We ran r²SCAN+D3(BJ) on Al substituting for Ga in beta-gallium(II) sulfide (P6₃/mmc) (1 in every 16 substituted) and found that its unit-cell edge length a is 3.579 angstrom, its c is 15.52 angstrom, its average distance from the impurity site to the 4 nearest atoms is 2.335 angstrom and its relative variation of the volume per atom is 0.071 %.
We ran optB88-vdW on a sheet of HfZrS2Se2 (C2/m) (2 layers) and found that its VBM depth below vacuum is 6.18 eV.